DFT results

We ran r2SCAN+rVV10 on an ordinary near-interface As–As bond in Al2O3/In0.5Ga0.5As(001) (As-terminated substrate) (1.2 Å into the In0.5Ga0.5As from interface 1, the upper As-terminated (001) face of In0.5Ga0.5As against Al2O3, total charge 0, reaction: among the atoms of As-As + NH3, a step that breaks As-Al, O-Al and N-H and forms As-H) (remark: one path at one site in one model; a more direct path may be much lower; not checked against measurements) and found that its energy of the transition state relative to the neutral site alone and NH3 in the gas is 0.73 eV.